Simulation summary

Formula & Space group & Case & Functional & Electron effective mass [m0] \\
\hline
Al5NP4 & Imm2 & -0.8% uniaxial strain along [010] & PBE+D3 & 0.43 \\